Relaxed structures from a DFT study of Al substituting for Ni at the coincidence interface of Si-terminated NiSi2(111) with N-terminated TiN(111)

They can include metastable forms and reference structures, such as a clean host or a free molecule. Learned potentials proposed many of the starting structures, and made any amorphous part.

A periodic cell (AlN48Ni35Si72Ti36), relaxed in r2SCAN with the first 45 atoms held:
192
Lattice="9.52 3.2978 0 -7.616 6.5957 0 -0.0159 -0.3525 24.9285" pbc="T T T"
Ti 0.306 1.656 19.233
Ti 2.287 3.661 19.218
Ti -0.454 4.377 19.205
Ti -3.348 4.911 19.335
Ti -6.318 5.461 19.349
Ti 3.211 0.944 19.36
Ti -2.504 2.222 19.355
Ti 8.033 2.756 19.421
Ti 5.094 3.204 19.421
Ti 4.212 5.913 19.357
Ti 1.45 6.527 19.365
Ti -1.447 7.036 19.392
N 1.895 2.041 20.399
N -0.888 2.814 20.391
N 1.159 4.834 20.39
N 4.813 1.485 20.456
N 6.697 3.858 20.46
N -1.688 5.34 20.525
N 0.177 7.631 20.457
N 0.099 0.089 20.561
N -3.789 3.319 20.61
N 3.753 4.257 20.557
N -4.71 5.871 20.609
N 3.059 7.093 20.62
Si -4.98 4.329 21.495
Si 1.004 1.163 21.707
Si -1.187 4.036 21.697
Si 2.369 4.491 21.696
Si 6.536 4.207 22.139
Si 0.58 7.601 22.135
Si -3.011 7.752 22.138
Ni -3.132 3.182 22.677
Ni -4.908 6.486 22.681
Ni 2.627 6.594 22.68
Ni 0.74 3.223 22.897
Ni 8.427 3.162 22.915
Ni 4.562 3.312 22.918
Ni -1.251 6.493 22.939
Si -1.142 2.089 23.432
Si 2.664 2.154 23.442
Si 0.696 5.419 23.445
Si 6.453 2.124 23.494
Si -3.08 5.336 23.52
Si 4.481 5.473 23.521
Si 2.723 8.744 23.526
Si -3.086 3.569 0.056
Si -4.924 6.853 0.058
Si 2.669 6.924 0.061
Si 0.762 3.58 0.179
Si 4.537 3.631 0.197
Si 8.425 3.587 0.193
Si -1.173 6.831 0.21
Ni 2.674 2.436 0.91
Ni -1.183 2.496 0.897
Ni 6.467 2.483 0.901
Ni 0.792 5.808 0.901
Ni -3.077 5.737 0.966
Ni 4.545 5.827 0.956
Ni 2.705 9.092 0.962
Si 0.746 1.403 1.677
Si -4.964 4.689 1.748
Si -1.131 4.685 1.659
Si 2.661 4.666 1.654
Si 6.454 4.693 1.666
Si -3.049 7.957 1.685
Si 0.776 7.992 1.669
Si -1.16 2.499 3.229
Si 2.666 2.476 3.243
Si 6.47 2.488 3.244
Si 0.769 5.79 3.227
Si -3.079 5.775 3.274
Si 4.567 5.816 3.261
Si 2.665 9.106 3.269
Ni 0.733 1.427 4.01
Ni -1.135 4.696 3.972
Ni 2.674 4.673 3.962
Ni 6.473 4.692 3.987
Ni -3.049 7.974 4.019
Ni 0.762 7.983 3.989
Ni -4.983 4.704 4.086
Si -3.038 3.591 4.761
Si 0.755 3.612 4.8
Si 4.591 3.6 4.772
Si 8.369 3.597 4.783
Si -5.001 6.928 4.823
Si -1.136 6.867 4.785
Si 2.642 6.863 4.803
Si 2.702 4.696 6.305
Si 0.742 7.956 6.332
Si -5.017 4.746 6.395
Si -1.149 4.654 6.37
Si 6.54 4.742 6.396
Si -3.07 8.01 6.356
Si 0.636 1.497 6.462
Ni 8.345 3.518 7.043
Ni 4.61 3.609 7.047
Ni -3.111 3.655 7.002
Ni 0.811 3.717 7.069
Ni -1.162 6.88 7.066
Ni 2.63 6.852 7.111
Ni -5.029 6.978 7.12
Si -3.096 5.862 7.807
Si 6.445 2.473 7.884
Si 2.7 2.593 7.92
Si 4.571 5.779 7.859
Si 2.625 9.064 7.88
Si 0.696 5.824 8.067
Ni -1.113 2.48 8.336
Si -3.01 3.667 9.244
Si 0.752 3.585 9.349
Si 8.326 3.556 9.364
Si 4.627 3.61 9.478
Si 2.592 6.731 9.518
Si -1.11 6.85 9.521
Si -5.128 7.076 9.51
Ni -3.139 5.976 10.049
Ni 6.483 2.425 10.141
Ni 4.673 5.791 10.137
Ni 0.466 1.527 10.216
Ni 2.738 2.677 10.208
Ni 2.539 8.914 10.171
Si -4.894 4.716 10.498
Si -1.437 2.607 10.721
Al 0.793 5.409 11.072
Si 4.574 1.523 11.222
Si 0.536 7.944 11.276
Si 6.494 4.259 11.42
Si -1.715 4.948 11.406
Si 2.466 3.622 12.207
Si 0.414 1.584 12.335
Si -6.203 5.448 12.336
Si 4.33 6.017 12.284
N 1.21 4.782 12.897
N 4.769 1.558 13.011
N 0.204 7.673 13.027
N 0.246 -0.015 13.149
N 6.706 3.834 13.13
N 3.823 4.422 13.087
N -1.805 5.331 13.1
N 3.087 7.123 13.094
N 1.918 2.184 13.174
N -0.758 2.55 13.245
N -3.832 3.168 13.276
N -4.796 5.952 13.269
Ti 6.43 2.068 14.173
Ti -2.156 3.703 14.246
Ti -0.213 5.992 14.205
Ti -3.101 6.497 14.16
Ti -1.259 0.977 14.378
Ti 3.643 2.624 14.39
Ti 0.691 3.304 14.409
Ti 5.485 4.797 14.406
Ti 2.587 5.471 14.414
Ti 1.619 8.176 14.384
Ti 1.733 0.522 14.532
Ti -4.944 4.339 14.516
N -0.57 4.35 15.536
N -1.489 7.061 15.478
N 3.328 1.007 15.602
N 0.384 1.592 15.619
N -2.474 2.105 15.591
N 7.992 2.662 15.582
N 5.175 3.176 15.592
N 2.325 3.781 15.578
N -3.362 4.867 15.577
N 4.192 5.959 15.647
N 1.333 6.553 15.572
N -6.276 5.441 15.656
Ti 4.854 1.551 16.831
Ti 2.008 2.139 16.832
Ti -0.878 2.668 16.808
Ti 1.038 4.908 16.791
Ti -1.817 5.422 16.75
Ti 0.11 7.633 16.821
Ti 0.09 -0.077 16.87
Ti -3.741 3.2 16.858
Ti 6.721 3.756 16.861
Ti 3.885 4.338 16.851
Ti -4.635 5.97 16.86
Ti 2.935 7.102 16.87
N 0.714 3.242 17.988
N -2.142 3.805 18.037
N 1.662 0.474 18.062
N -1.244 1.04 18.076
N 6.436 2.117 18.14
N 3.612 2.62 18.078
N -4.99 4.327 18.103
N 5.465 4.849 18.113
N 2.637 5.424 18.059
N -0.202 6.018 18.053
N -3.046 6.519 18.095
N 1.654 8.196 18.112

A periodic cell (AlN48Ni35Si72Ti36), relaxed in r2SCAN with the first 45 atoms held:
192
Lattice="9.52 3.2978 0 -7.616 6.5957 0 -0.0159 -0.3525 24.9285" pbc="T T T"
Ti 0.306 1.656 19.233
Ti 2.287 3.661 19.218
Ti -0.454 4.377 19.205
Ti -3.348 4.911 19.335
Ti -6.318 5.461 19.349
Ti 3.211 0.944 19.36
Ti -2.504 2.222 19.355
Ti 8.033 2.756 19.421
Ti 5.094 3.204 19.421
Ti 4.212 5.913 19.357
Ti 1.45 6.527 19.365
Ti -1.447 7.036 19.392
N 1.895 2.041 20.399
N -0.888 2.814 20.391
N 1.159 4.834 20.39
N 4.813 1.485 20.456
N 6.697 3.858 20.46
N -1.688 5.34 20.525
N 0.177 7.631 20.457
N 0.099 0.089 20.561
N -3.789 3.319 20.61
N 3.753 4.257 20.557
N -4.71 5.871 20.609
N 3.059 7.093 20.62
Si -4.98 4.329 21.495
Si 1.004 1.163 21.707
Si -1.187 4.036 21.697
Si 2.369 4.491 21.696
Si 6.536 4.207 22.139
Si 0.58 7.601 22.135
Si -3.011 7.752 22.138
Ni -3.132 3.182 22.677
Ni -4.908 6.486 22.681
Ni 2.627 6.594 22.68
Ni 0.74 3.223 22.897
Ni 8.427 3.162 22.915
Ni 4.562 3.312 22.918
Ni -1.251 6.493 22.939
Si -1.142 2.089 23.432
Si 2.664 2.154 23.442
Si 0.696 5.419 23.445
Si 6.453 2.124 23.494
Si -3.08 5.336 23.52
Si 4.481 5.473 23.521
Si 2.723 8.744 23.526
Si -3.089 3.556 0.049
Si -4.928 6.838 0.055
Si 2.663 6.905 0.054
Si 0.758 3.563 0.175
Si 4.534 3.614 0.192
Si 8.421 3.571 0.188
Si -1.177 6.816 0.206
Ni 2.671 2.421 0.901
Ni -1.188 2.481 0.89
Ni 6.464 2.468 0.896
Ni 0.786 5.789 0.895
Ni 4.542 5.808 0.946
Ni 2.698 9.066 0.947
Ni -3.081 5.72 0.953
Si -1.139 4.667 1.649
Si 2.657 4.65 1.639
Si 0.742 1.377 1.651
Si -4.967 4.669 1.728
Si 6.451 4.676 1.656
Si -3.053 7.936 1.671
Si 0.769 7.971 1.659
Si 2.658 2.445 3.227
Si -1.167 2.467 3.216
Si 6.461 2.46 3.233
Si 0.759 5.758 3.214
Si 4.564 5.783 3.246
Si 2.654 9.061 3.246
Si -3.086 5.742 3.256
Ni 2.667 4.645 3.945
Ni 0.728 1.374 3.966
Ni -1.147 4.665 3.964
Ni 6.471 4.664 3.976
Ni -3.06 7.938 3.997
Ni 0.746 7.947 3.978
Ni -4.987 4.67 4.057
Si 0.747 3.559 4.74
Si 4.587 3.565 4.74
Si -3.05 3.557 4.752
Si 8.363 3.56 4.76
Si -1.152 6.833 4.774
Si 2.64 6.835 4.774
Si -5.009 6.885 4.796
Si 2.683 4.654 6.279
Si 0.731 7.905 6.31
Si -3.065 7.953 6.323
Si 0.63 1.41 6.394
Si -1.166 4.599 6.359
Si -5.025 4.689 6.361
Si 6.545 4.707 6.387
Ni 8.343 3.455 7.022
Ni -3.129 3.614 6.998
Ni 0.79 3.615 6.989
Ni 4.612 3.564 7.003
Ni -1.169 6.826 7.068
Ni 2.629 6.809 7.08
Ni -5.027 6.913 7.089
Si 2.683 2.551 7.816
Si 4.55 5.737 7.836
Si -3.097 5.796 7.809
Si 6.455 2.424 7.858
Si 0.717 5.753 7.906
Si 2.598 8.99 7.866
Ni -1.194 2.396 8.3
Si -3.06 3.621 9.257
Si 0.484 3.605 9.257
Si 8.299 3.501 9.363
Si 4.659 3.583 9.38
Si -5.213 6.882 9.423
Si 2.52 6.665 9.513
Si -1.222 6.856 9.458
Ni 6.462 2.405 10.127
Ni 4.602 5.723 10.124
Ni -3.182 5.904 10.061
Ni 0.46 1.517 10.188
Ni 0.529 5.663 10.194
Ni 2.489 8.865 10.171
Al 2.569 2.644 10.353
Si -4.952 4.632 10.506
Si -1.466 2.591 10.728
Si 0.505 7.756 11.242
Si -1.473 4.98 11.333
Si -2.909 7.992 11.263
Si 6.489 4.235 11.418
Si 0.425 1.605 12.328
Si 2.266 3.905 12.335
Si -6.214 5.446 12.334
Si 4.306 6.035 12.29
N 4.792 1.548 13.031
N -1.766 5.331 13.046
N 0.198 7.662 13.021
N 0.251 0.002 13.137
N 6.691 3.837 13.131
N 3.773 4.475 13.111
N 3.073 7.134 13.121
N 1.909 2.256 13.153
N -0.754 2.557 13.241
N 1.13 4.84 13.244
N -3.84 3.177 13.268
N -4.801 5.964 13.259
Ti 6.431 2.085 14.193
Ti -2.163 3.719 14.224
Ti -0.209 5.985 14.165
Ti -3.1 6.487 14.159
Ti -1.266 0.988 14.367
Ti 3.638 2.629 14.35
Ti 5.483 4.812 14.412
Ti 1.612 8.187 14.382
Ti 1.729 0.525 14.535
Ti 0.674 3.276 14.482
Ti -4.942 4.354 14.514
Ti 2.601 5.501 14.511
N -1.487 7.064 15.481
N 3.329 1.017 15.59
N 0.379 1.577 15.634
N -2.474 2.113 15.586
N 7.989 2.668 15.582
N 5.165 3.184 15.584
N 2.331 3.78 15.616
N -0.574 4.358 15.551
N -3.353 4.874 15.569
N 1.325 6.57 15.598
N -6.274 5.448 15.657
N 4.207 5.975 15.67
Ti 4.852 1.558 16.823
Ti 2.014 2.133 16.843
Ti -0.886 2.661 16.821
Ti 1.035 4.919 16.822
Ti -1.817 5.431 16.756
Ti 0.111 7.642 16.836
Ti 0.085 -0.068 16.867
Ti -3.737 3.21 16.855
Ti 6.723 3.755 16.852
Ti 3.898 4.335 16.868
Ti -4.625 5.975 16.851
Ti 2.947 7.122 16.895
N 0.713 3.237 17.993
N -2.138 3.811 18.041
N 1.663 0.47 18.063
N -1.248 1.039 18.082
N 6.432 2.123 18.14
N 3.612 2.622 18.081
N -4.979 4.336 18.11
N 5.472 4.854 18.116
N 2.644 5.429 18.066
N -0.207 6.026 18.064
N -3.049 6.523 18.095
N 1.653 8.2 18.119

A periodic cell (AlN48Ni35Si72Ti36), relaxed in r2SCAN with the first 45 atoms held:
192
Lattice="9.52 3.2978 0 -7.616 6.5957 0 -0.0159 -0.3525 24.9285" pbc="T T T"
Ti 0.306 1.656 19.233
Ti 2.287 3.661 19.218
Ti -0.454 4.377 19.205
Ti -3.348 4.911 19.335
Ti -6.318 5.461 19.349
Ti 3.211 0.944 19.36
Ti -2.504 2.222 19.355
Ti 8.033 2.756 19.421
Ti 5.094 3.204 19.421
Ti 4.212 5.913 19.357
Ti 1.45 6.527 19.365
Ti -1.447 7.036 19.392
N 1.895 2.041 20.399
N -0.888 2.814 20.391
N 1.159 4.834 20.39
N 4.813 1.485 20.456
N 6.697 3.858 20.46
N -1.688 5.34 20.525
N 0.177 7.631 20.457
N 0.099 0.089 20.561
N -3.789 3.319 20.61
N 3.753 4.257 20.557
N -4.71 5.871 20.609
N 3.059 7.093 20.62
Si -4.98 4.329 21.495
Si 1.004 1.163 21.707
Si -1.187 4.036 21.697
Si 2.369 4.491 21.696
Si 6.536 4.207 22.139
Si 0.58 7.601 22.135
Si -3.011 7.752 22.138
Ni -3.132 3.182 22.677
Ni -4.908 6.486 22.681
Ni 2.627 6.594 22.68
Ni 0.74 3.223 22.897
Ni 8.427 3.162 22.915
Ni 4.562 3.312 22.918
Ni -1.251 6.493 22.939
Si -1.142 2.089 23.432
Si 2.664 2.154 23.442
Si 0.696 5.419 23.445
Si 6.453 2.124 23.494
Si -3.08 5.336 23.52
Si 4.481 5.473 23.521
Si 2.723 8.744 23.526
Si -3.082 3.569 0.052
Si -4.921 6.853 0.055
Si 2.672 6.922 0.055
Si 0.767 3.579 0.176
Si 4.542 3.631 0.194
Si 8.43 3.587 0.19
Si -1.168 6.832 0.205
Ni 2.679 2.437 0.907
Ni -1.179 2.497 0.894
Ni 6.472 2.482 0.896
Ni 0.797 5.808 0.895
Ni -3.072 5.738 0.955
Ni 4.548 5.828 0.951
Ni 2.709 9.087 0.953
Si -1.127 4.686 1.647
Si 2.666 4.667 1.646
Si 0.752 1.397 1.663
Si -4.956 4.691 1.734
Si 6.458 4.692 1.655
Si -3.043 7.956 1.677
Si 0.78 7.991 1.661
Si -1.148 2.493 3.221
Si 2.675 2.471 3.235
Si 6.479 2.487 3.234
Si 0.779 5.787 3.215
Si -3.065 5.775 3.257
Si 4.576 5.814 3.25
Si 2.676 9.094 3.255
Ni 0.747 1.405 3.989
Ni -1.124 4.697 3.955
Ni 2.682 4.671 3.956
Ni 6.478 4.69 3.969
Ni -3.037 7.971 4.011
Ni 0.77 7.979 3.981
Ni -4.962 4.706 4.066
Si -3.022 3.587 4.747
Si 0.763 3.591 4.761
Si 4.6 3.597 4.758
Si 8.376 3.596 4.767
Si -4.986 6.921 4.813
Si -1.128 6.864 4.774
Si 2.664 6.867 4.772
Si -1.127 4.657 6.34
Si 2.704 4.687 6.291
Si -3.048 8.001 6.337
Si 0.768 7.958 6.31
Si 0.666 1.461 6.439
Si -4.981 4.734 6.369
Si 6.537 4.724 6.363
Ni 8.352 3.511 7.029
Ni -3.074 3.637 6.99
Ni 4.607 3.602 7.033
Ni 0.811 3.67 7.017
Ni 2.674 6.848 7.069
Ni -1.135 6.882 7.069
Ni -4.985 6.96 7.115
Si -3.047 5.826 7.805
Si 2.646 9.037 7.846
Si 6.434 2.474 7.869
Si 2.703 2.6 7.896
Si 0.754 5.825 7.913
Si 4.599 5.77 7.85
Ni -0.983 2.403 8.488
Si -3.016 3.663 9.228
Si 8.268 3.443 9.323
Si 0.775 3.756 9.3
Si 4.609 3.623 9.48
Si 2.604 6.765 9.475
Si -1.167 6.91 9.463
Si -4.87 7.031 9.462
Al 0.612 1.47 10.103
Ni 6.449 2.441 10.143
Ni 4.666 5.8 10.123
Ni -3.06 5.901 10.06
Ni 2.59 8.98 10.135
Ni 2.679 2.701 10.194
Ni 0.613 5.785 10.219
Si -4.879 4.708 10.521
Si -1.548 2.693 10.77
Si 4.581 1.513 11.208
Si 0.504 7.829 11.265
Si 6.523 4.239 11.448
Si -1.378 5.026 11.363
Si 2.315 3.749 12.212
Si -6.217 5.46 12.33
Si 4.3 6.031 12.28
Si 0.372 1.61 12.424
N 4.761 1.556 12.995
N 0.2 7.679 13.028
N 6.697 3.831 13.149
N 3.772 4.446 13.06
N -1.759 5.335 13.061
N 3.072 7.138 13.098
N 0.232 -0.01 13.163
N 1.894 2.214 13.17
N 1.166 4.774 13.152
N -0.786 2.562 13.29
N -3.845 3.17 13.269
N -4.805 5.963 13.265
Ti -0.179 5.968 14.144
Ti -3.092 6.494 14.14
Ti 6.418 2.071 14.188
Ti -2.171 3.722 14.236
Ti -1.288 0.979 14.409
Ti 3.632 2.628 14.35
Ti 5.464 4.808 14.41
Ti 1.614 8.181 14.389
Ti 1.729 0.521 14.542
Ti 0.692 3.296 14.478
Ti -4.945 4.349 14.508
Ti 2.595 5.471 14.453
N -0.574 4.358 15.547
N -1.488 7.057 15.466
N 3.329 1.012 15.591
N 0.379 1.575 15.642
N -2.483 2.112 15.596
N 7.984 2.658 15.589
N 5.163 3.178 15.583
N 2.332 3.776 15.608
N -3.36 4.874 15.567
N 1.329 6.554 15.579
N -6.277 5.44 15.658
N 4.197 5.966 15.656
Ti -1.818 5.432 16.747
Ti 4.847 1.556 16.823
Ti 2.011 2.129 16.846
Ti -0.882 2.663 16.826
Ti 1.037 4.917 16.813
Ti 0.106 7.635 16.826
Ti 0.086 -0.078 16.876
Ti -3.739 3.202 16.852
Ti 6.717 3.751 16.861
Ti 3.892 4.332 16.861
Ti -4.628 5.967 16.853
Ti 2.943 7.105 16.88
N 0.713 3.239 17.993
N -2.142 3.81 18.039
N 1.663 0.468 18.064
N -1.25 1.037 18.081
N 6.432 2.117 18.139
N 3.612 2.62 18.081
N -4.984 4.33 18.106
N 5.467 4.852 18.116
N 2.643 5.425 18.065
N -0.206 6.021 18.059
N -3.049 6.522 18.093
N 1.654 8.192 18.115

A periodic cell (AlN48Ni35Si72Ti36), relaxed in r2SCAN with the first 45 atoms held:
192
Lattice="9.52 3.2978 0 -7.616 6.5957 0 -0.0159 -0.3525 24.9285" pbc="T T T"
Ti 0.306 1.656 19.233
Ti 2.287 3.661 19.218
Ti -0.454 4.377 19.205
Ti -3.348 4.911 19.335
Ti -6.318 5.461 19.349
Ti 3.211 0.944 19.36
Ti -2.504 2.222 19.355
Ti 8.033 2.756 19.421
Ti 5.094 3.204 19.421
Ti 4.212 5.913 19.357
Ti 1.45 6.527 19.365
Ti -1.447 7.036 19.392
N 1.895 2.041 20.399
N -0.888 2.814 20.391
N 1.159 4.834 20.39
N 4.813 1.485 20.456
N 6.697 3.858 20.46
N -1.688 5.34 20.525
N 0.177 7.631 20.457
N 0.099 0.089 20.561
N -3.789 3.319 20.61
N 3.753 4.257 20.557
N -4.71 5.871 20.609
N 3.059 7.093 20.62
Si -4.98 4.329 21.495
Si 1.004 1.163 21.707
Si -1.187 4.036 21.697
Si 2.369 4.491 21.696
Si 6.536 4.207 22.139
Si 0.58 7.601 22.135
Si -3.011 7.752 22.138
Ni -3.132 3.182 22.677
Ni -4.908 6.486 22.681
Ni 2.627 6.594 22.68
Ni 0.74 3.223 22.897
Ni 8.427 3.162 22.915
Ni 4.562 3.312 22.918
Ni -1.251 6.493 22.939
Si -1.142 2.089 23.432
Si 2.664 2.154 23.442
Si 0.696 5.419 23.445
Si 6.453 2.124 23.494
Si -3.08 5.336 23.52
Si 4.481 5.473 23.521
Si 2.723 8.744 23.526
Si -3.103 3.583 0.051
Si -4.94 6.865 0.053
Si 2.648 6.932 0.053
Si 0.74 3.593 0.174
Si 4.518 3.647 0.19
Si 8.403 3.602 0.188
Si -1.192 6.847 0.205
Ni -1.206 2.513 0.893
Ni 2.656 2.453 0.896
Ni 6.445 2.501 0.896
Ni 0.767 5.819 0.897
Ni 4.52 5.846 0.944
Ni 2.68 9.101 0.945
Ni -3.094 5.755 0.956
Si 0.726 1.414 1.647
Si 2.638 4.683 1.638
Si -4.985 4.71 1.725
Si -1.157 4.702 1.656
Si 6.425 4.713 1.65
Si -3.073 7.974 1.677
Si 0.75 8.006 1.654
Si -1.198 2.524 3.218
Si 2.63 2.501 3.221
Si 6.426 2.516 3.232
Si 0.727 5.811 3.217
Si 4.524 5.846 3.242
Si 2.628 9.119 3.243
Si -3.108 5.803 3.26
Ni 2.634 4.699 3.943
Ni 0.702 1.435 3.959
Ni -1.175 4.72 3.977
Ni 6.419 4.728 3.962
Ni -3.092 8.001 4.013
Ni 0.715 8.005 3.968
Ni -5.012 4.74 4.051
Si 8.323 3.63 4.722
Si -3.085 3.625 4.752
Si 0.718 3.618 4.752
Si 4.544 3.628 4.759
Si -1.184 6.895 4.774
Si 2.612 6.896 4.753
Si -5.045 6.953 4.811
Si 2.638 4.722 6.283
Si -3.127 8.036 6.344
Si 0.682 7.998 6.296
Si 0.599 1.509 6.386
Si -1.198 4.668 6.384
Si -5.051 4.777 6.354
Si 6.449 4.789 6.351
Ni 4.537 3.637 7.041
Ni 8.266 3.581 6.963
Ni -3.171 3.696 7
Ni 0.762 3.695 7.005
Ni 2.598 6.89 7.041
Ni -1.213 6.911 7.066
Ni -5.081 6.996 7.119
Si 6.385 2.516 7.846
Si 4.526 5.815 7.845
Si -3.146 5.893 7.814
Si 2.531 9.097 7.781
Si 2.625 2.637 7.916
Si 0.667 5.826 7.884
Ni -1.182 2.625 8.299
Si 8.055 3.888 9.221
Si 0.682 3.709 9.338
Si -3.064 3.758 9.276
Si 2.54 6.762 9.391
Si 4.542 3.7 9.486
Si -1.271 7.005 9.451
Si -5.135 7.184 9.493
Ni 6.43 2.555 10.125
Ni 4.588 5.895 10.12
Ni -3.199 6.038 10.063
Ni 0.399 1.592 10.181
Ni 2.643 2.782 10.216
Ni 0.505 5.824 10.166
Al 2.163 9.132 10.287
Si -5.024 4.816 10.459
Si -1.455 2.738 10.765
Si 4.553 1.581 11.212
Si -1.483 5.097 11.33
Si 6.485 4.346 11.448
Si 0.333 7.781 11.358
Si 2.31 3.772 12.224
Si 0.437 1.582 12.317
Si 4.312 6.004 12.29
Si -6.11 5.404 12.427
N 4.772 1.572 13.002
N 0.287 -0.039 13.117
N 6.705 3.842 13.13
N 3.778 4.44 13.077
N -1.762 5.345 13.059
N 3.087 7.114 13.133
N 0.155 7.649 13.1
N 1.913 2.207 13.15
N -0.752 2.535 13.224
N 1.165 4.78 13.169
N -3.835 3.169 13.267
N -4.747 5.954 13.32
Ti 6.414 2.092 14.208
Ti -2.145 3.708 14.216
Ti -0.18 5.942 14.175
Ti -3.062 6.503 14.161
Ti -1.262 0.978 14.371
Ti 3.635 2.632 14.354
Ti 5.479 4.811 14.418
Ti 1.621 8.175 14.403
Ti 1.741 0.525 14.546
Ti 0.692 3.264 14.451
Ti -4.916 4.327 14.549
Ti 2.598 5.463 14.465
N -0.567 4.344 15.54
N -1.481 7.058 15.486
N 3.336 1.011 15.599
N 0.384 1.569 15.631
N -2.466 2.105 15.585
N 7.994 2.661 15.585
N 5.168 3.177 15.588
N 2.331 3.769 15.609
N -3.338 4.867 15.578
N 1.335 6.552 15.589
N -6.268 5.436 15.662
N 4.207 5.956 15.666
Ti 4.849 1.554 16.832
Ti 2.015 2.128 16.844
Ti -0.874 2.66 16.812
Ti 1.039 4.909 16.808
Ti -1.815 5.422 16.759
Ti 0.109 7.633 16.828
Ti 0.091 -0.079 16.871
Ti -3.728 3.196 16.863
Ti 6.729 3.748 16.854
Ti 3.905 4.329 16.864
Ti -4.626 5.965 16.862
Ti 2.949 7.1 16.886
N 0.714 3.236 17.992
N -2.134 3.806 18.041
N 1.664 0.468 18.065
N -1.244 1.036 18.079
N 6.435 2.119 18.14
N 3.611 2.618 18.084
N -4.979 4.327 18.11
N 5.473 4.847 18.118
N 2.643 5.421 18.065
N -0.201 6.019 18.06
N -3.044 6.52 18.096
N 1.656 8.193 18.116
